First-principles data

Within GGA-PBEsol, Cu₄MoNb₅ (space group P4/mmm) is found to have a volume per atom of 15 Å3/atom.

Within r2SCAN meta-GGA, thoreaulite (SnTa₂O₆) (-1.5% biaxial strain in the (010) plane) is found to have a hole effective mass (harmonic mean over directions) of 1.065 m₀, an E_strained − E_unstrained of 3.897 meV per atom and a mean in-plane stress σ_∥ (positive = tensile) of -3.241 GPa.

Within GGA-PBEsol, CoCu₂Cl₄ (space group I-42m) is found to have an electron effective mass m* of 5.71 m₀.

Within WC, ZrHf₂Pb₂O₈ (space group C2/m) (remark: doubtful) is found to have an electron effective mass m* of 1.04 m₀.

Within r2SCAN meta-GGA, Cd₅FeY (space group P4/mmm) (+1.6% biaxial strain in the (110) plane, other dimensions held) (remark: not the ground state) is found to have a density of states within about 0.4 eV of the Fermi energy of 0.638 states/eV per atom and a highest spin magnetic moment among all atomic sites of 2.898 Bohr magnetons.

Li₂SiO₃ (space group Cmc2₁) (+2.4% uniaxial strain along [010]) was studied in rigid-ion Morse (force field), where its E_strained − E_unstrained equals 1.792 meV per atom and its longitudinal stress in uniaxial tension (+) or compression (−) equals 2.393 GPa.

Within r2SCAN+D3(BJ), Si₂H₄O₂SSe (space group Pc) is found to have a formation energy per atom of -0.5 eV atom⁻¹.

Within SG4, Sc₈C₄S₂TeSe (space group Imm2) (remark: doubtful: it includes the strain energy of another functional's geometry) is found to have a formation energy per atom of -1.2 eV atom⁻¹.

TaTiRu2 (space group P4/mmm) was studied in TM, where its density of states within about 0.2 eV of the Fermi energy equals 0.960 states/eV per atom and its average v_F equals 3.225 10⁵ m/s.

Measurements on Cd3N2 (Ia-3) find a formation enthalpy of 162 kJ/mol (298 K). Cd3N2 (space group C2/m) was studied in r2SCAN meta-GGA, where its formation energy per atom equals 0.5 eV atom⁻¹.

Hg₈Ge (space group I4/mmm) was studied in HSE06 hybrid DFT, where its formation energy per atom equals 0.1 eV atom⁻¹.

Within HSE06 hybrid DFT, Cd₅SSeTe₃ (space group R3m) is found to have a calculated minimum vertical band gap of 0.995 eV.

Within GGA-PBEsol, TiTa₂HfO₈ (space group P2/m) (at 7.5 GPa) is found to have a magnetic moment per atom of 0.1 μB per atom.

Cs4Au2PSb (space group Amm2) was studied in GGA-PBEsol, where its formation energy per atom equals -0.5 eV atom⁻¹.

CoTaGe₂ (space group P4/nmm) (on the lattice of HfCoGe2) was studied in vdW-DF2, where its density of states within about 0.2 eV of the Fermi energy equals 0.730 states/eV per atom.

InLiCs₂Cl₆ (space group Fm-3m) (on the lattice of Cs2LiFeCl6) was studied in TPSS, where its electron effective mass m* equals 0.50 m₀.

TaCu₂LiSeS₃ (space group Ima2) was studied in r2SCAN meta-GGA, where its ΔE vs. Cm order equals 1.619 meV per atom.

Au₂Cs₄AsP (space group Amm2) was studied in r2SCAN meta-GGA, where its electron effective mass m* equals 0.42 m₀.

C₂₂H₁₀Cl₄N₂ (space group P-1) (at 6 GPa) was studied in optB88-vdW (remark: doubtful), where its hole effective mass (harmonic mean over directions) equals 1.433 m₀.

Within SevenNet-l3i5 (machine-learned potential), anti-CdI2-type Ta₂C is found to have a Hill shear modulus of 95.59 GPa, a Young's modulus (Voigt–Reuss–Hill average) of 255.2 GPa, a C11 of 374.9 GPa, a C12 of 168.6 GPa, a C13 of 198.6 GPa and a C33 of 452.5 GPa.

LiNi₈ (space group I4/mmm) was studied in GGA-PBEsol, where its C13 equals 151.1 GPa, its C33 equals 267.1 GPa, its C44 equals 132.8 GPa, its highest spin magnetic moment among all atomic sites equals 0.592 Bohr magnetons, its Poisson's ratio from the Hill-averaged bulk and shear moduli equals 0.289 and its polycrystalline longitudinal elastic wave velocity v_l equals 6.069 km/s.

ZnCo₂Gd₃ (space group P4/mmm) (on the lattice of Lu3Co2Zn) was studied in GGA-PBEsol, where its transverse sound velocity v_t of the polycrystalline aggregate equals 1.884 km/s and its Debye temperature from elastic wave velocities equals 241.9 K.

WSBr₄ (space group P-1) was studied in r2SCAN+D3(BJ) (remark: doubtful), where its hole effective mass (harmonic mean over directions) equals 1.933 m₀.

AlYO₃ (space group Pnma) (+1% biaxial strain in the (100) plane) was studied in HSE06 hybrid DFT, where its calculated bandgap energy equals 7.3 eV.